Simulation summary

| Formula | Space group | Method | Remark | Result |
|---|---|---|---|---|
| ZrSi2C3 | No. 44 | PBEsol | - | G_Hill 58.20 GPa; isotropic Young's modulus in the Voigt–Reuss–Hill (VRH) scheme 158.2 GPa; VRH Poisson's ratio 0.359; polycrystalline P-wave velocity 7.918 km s⁻¹; S-wave velocity of the polycrystalline material 3.715 km s⁻¹ |
| Ag2In2S3Se | No. 5 | PET-MAD-S 1.6 (machine-learned potential) | - | G_Hill 9.98 GPa; isotropic Young's modulus in the Voigt–Reuss–Hill (VRH) scheme 28.08 GPa; VRH Poisson's ratio 0.407; polycrystalline P-wave velocity 3.538 km s⁻¹; S-wave velocity of the polycrystalline material 1.401 km s⁻¹; elastic Debye temperature θD 160.9 K |
| Na2TlInI4 | No. 10 | MACE-MPA-0 (machine-learned potential) | - | G_Hill 6.27 GPa; isotropic Young's modulus in the Voigt–Reuss–Hill (VRH) scheme 16.49 GPa; VRH Poisson's ratio 0.315; polycrystalline P-wave velocity 2.256 km s⁻¹; S-wave velocity of the polycrystalline material 1.173 km s⁻¹; elastic Debye temperature θD 114.5 K |
| RbKPtH2 | No. 160 | MACE-MPA-0+D3(BJ) (machine-learned potential) | - | G_Hill 5.30 GPa; isotropic Young's modulus in the Voigt–Reuss–Hill (VRH) scheme 14.61 GPa; elastic modulus C11 24.14 GPa; elastic modulus C12 16.54 GPa; elastic modulus C13 15.51 GPa; elastic modulus C33 41.24 GPa |
| Cs2TeO4 | I4/mmm | MACE-MPA-0 (machine-learned potential) | - | G_Hill 20.79 GPa; isotropic Young's modulus in the Voigt–Reuss–Hill (VRH) scheme 51.13 GPa; elastic modulus C11 114.3 GPa; elastic modulus C12 22.41 GPa; elastic modulus C13 9.19 GPa; elastic modulus C33 31.07 GPa |
| TaNb3Mo3Al | R3 | PET-OMAD-S (machine-learned potential) | - | G_Hill 75.30 GPa; isotropic Young's modulus in the Voigt–Reuss–Hill (VRH) scheme 198.9 GPa; elastic modulus C11 281.7 GPa; elastic modulus C12 132.7 GPa; elastic modulus C13 141.2 GPa; elastic modulus C33 270.3 GPa |
| BeCdGeTe4 | No. 82 | PBEsol | - | G_Hill 19.21 GPa; isotropic Young's modulus in the Voigt–Reuss–Hill (VRH) scheme 48.71 GPa; elastic modulus C11 49.65 GPa; elastic modulus C12 22.87 GPa; elastic modulus C13 29.29 GPa |
| chalcopyrite CdSiAs2 | I-42d | r2SCAN | - | G_Hill 34.87 GPa; isotropic Young's modulus in the Voigt–Reuss–Hill (VRH) scheme 89.50 GPa; elastic modulus C11 105.5 GPa; elastic modulus C12 49.82 GPa; elastic modulus C13 55.26 GPa; elastic modulus C33 89.36 GPa |
| WPd2In | P4/mmm | PET-MAD-S 1.6 (machine-learned potential) | - | G_Hill 64.91 GPa; isotropic Young's modulus in the Voigt–Reuss–Hill (VRH) scheme 172.4 GPa; elastic modulus C11 256.2 GPa; elastic modulus C12 117.4 GPa; elastic modulus C13 133.8 GPa; elastic modulus C33 221.9 GPa |
| MgNbVO2F8 | No. 8 | HSE06+D3(BJ) | - | G_Hill 11.50 GPa; isotropic Young's modulus in the Voigt–Reuss–Hill (VRH) scheme 29.87 GPa; highest Γ-point phonon frequency of the simulation cell 1178 cm⁻¹; mixing energy relative to MgV2O2F8 and MgNb2O2F8 in the C2/m structure 2.650 meV/atom; VRH Poisson's ratio 0.299 |
| AgCuSb | No. 216 | PET-OMat-S (machine-learned potential) | - | G_Hill 22.60 GPa; isotropic Young's modulus in the Voigt–Reuss–Hill (VRH) scheme 61.35 GPa; elastic modulus C11 96.60 GPa; elastic modulus C12 59.04 GPa; elastic modulus C44 25.59 GPa; VRH Poisson's ratio 0.357 |
| Mn4SSe3 | No. 8 | MACE-MPA-0 (machine-learned potential) | not the ground state | G_Hill 13.04 GPa; isotropic Young's modulus in the Voigt–Reuss–Hill (VRH) scheme 35.12 GPa; VRH Poisson's ratio 0.346; polycrystalline P-wave velocity 3.760 km s⁻¹; S-wave velocity of the polycrystalline material 1.823 km s⁻¹; elastic Debye temperature θD 206.3 K |
| Pb2WO5 | No. 15 | PBEsol | - | G_Hill 34.80 GPa; isotropic Young's modulus in the Voigt–Reuss–Hill (VRH) scheme 92.84 GPa; highest Γ-point phonon frequency of the simulation cell 863.0 cm⁻¹; VRH Poisson's ratio 0.334; polycrystalline P-wave velocity 3.824 km s⁻¹; S-wave velocity of the polycrystalline material 1.909 km s⁻¹ |
| SrCaS2 | No. 166 | PET-OMat-S (machine-learned potential) | - | G_Hill 35.31 GPa; isotropic Young's modulus in the Voigt–Reuss–Hill (VRH) scheme 86.48 GPa; elastic modulus C11 95.91 GPa; elastic modulus C12 27.99 GPa; elastic modulus C13 32.58 GPa; elastic modulus C33 92.97 GPa |
| Ba3In2As4 | No. 12 | PBEsol | - | G_Hill 19.90 GPa; isotropic Young's modulus in the Voigt–Reuss–Hill (VRH) scheme 50.99 GPa; VRH Poisson's ratio 0.281; polycrystalline P-wave velocity 3.368 km s⁻¹; S-wave velocity of the polycrystalline material 1.859 km s⁻¹; elastic Debye temperature θD 198.2 K |
| Ca2LaTaSe6 | No. 148 | PET-OMat-S (machine-learned potential) | - | G_Hill 25.76 GPa; isotropic Young's modulus in the Voigt–Reuss–Hill (VRH) scheme 65.97 GPa; elastic modulus C11 79.55 GPa; elastic modulus C12 35.13 GPa; elastic modulus C13 33.80 GPa; elastic modulus C33 86.56 GPa |
| CaFe2Al3 | No. 123 | SevenNet-0 (machine-learned potential) | - | G_Hill 42.94 GPa; isotropic Young's modulus in the Voigt–Reuss–Hill (VRH) scheme 111.5 GPa; elastic modulus C11 117.5 GPa; elastic modulus C12 66.78 GPa; elastic modulus C13 83.18 GPa; elastic modulus C33 142.5 GPa |
| CaHgBr2 | No. 166 | PET-MAD-S 1.6 (machine-learned potential) | - | G_Hill 3.72 GPa; isotropic Young's modulus in the Voigt–Reuss–Hill (VRH) scheme 9.37 GPa; elastic modulus C11 24.70 GPa; elastic modulus C12 5.05 GPa; elastic modulus C13 1.97 GPa; elastic modulus C33 5.78 GPa |
| Pb2Sn2SeTe3 | R-3m | PBEsol | - | G_Hill 29.02 GPa; isotropic Young's modulus in the Voigt–Reuss–Hill (VRH) scheme 72.32 GPa; elastic modulus C11 84.75 GPa; elastic modulus C12 21.47 GPa; elastic modulus C13 36.70 GPa; elastic modulus C33 68.36 GPa |
| Ca2BiSbO6 | R-3 | MACE-MPA-0 (machine-learned potential) | - | G_Hill 57.17 GPa; isotropic Young's modulus in the Voigt–Reuss–Hill (VRH) scheme 148.0 GPa; elastic modulus C11 222.8 GPa; elastic modulus C12 104.7 GPa; elastic modulus C13 69.40 GPa; elastic modulus C33 166.9 GPa |
| Mg2Cd2ZnSe5 | I-4m2 | PET-MAD-S 1.6 (machine-learned potential) | - | G_Hill 18.87 GPa; isotropic Young's modulus in the Voigt–Reuss–Hill (VRH) scheme 50.30 GPa; elastic modulus C11 80.28 GPa; elastic modulus C12 26.53 GPa; elastic modulus C13 42.80 GPa; elastic modulus C33 66.44 GPa |
| GeSi4C5 | No. 82 | PET-OMAD-S+D3(BJ) (machine-learned potential) | - | G_Hill 168.4 GPa; isotropic Young's modulus in the Voigt–Reuss–Hill (VRH) scheme 399.9 GPa; elastic modulus C11 402.3 GPa; elastic modulus C12 99.44 GPa; elastic modulus C13 136.9 GPa; elastic modulus C33 366.4 GPa |
| Li4HfS4 | I-42m | SevenNet-l3i5 (machine-learned potential) | - | G_Hill 12.99 GPa; isotropic Young's modulus in the Voigt–Reuss–Hill (VRH) scheme 33.11 GPa; elastic modulus C11 56.62 GPa; elastic modulus C12 15.37 GPa; elastic modulus C13 15.79 GPa; elastic modulus C33 26.84 GPa |
| Zn2Cd3S3Te2 | R3m | PET-OMat-S (machine-learned potential) | - | G_Hill 17.97 GPa; isotropic Young's modulus in the Voigt–Reuss–Hill (VRH) scheme 47.76 GPa; elastic modulus C11 72.64 GPa; elastic modulus C12 32.84 GPa; elastic modulus C13 29.89 GPa; elastic modulus C33 88.74 GPa |